First-principles data

Task: estimate the PBE+D3(BJ) result for VPtS4 [P2/m].
Answer: formation energy -0.60 eV atom⁻¹

Q: What does GGA-PBEsol give for Br6Cs2GeSn [P4/mmm, tetragonal]?
A: The formation energy is -1.29 eV atom⁻¹.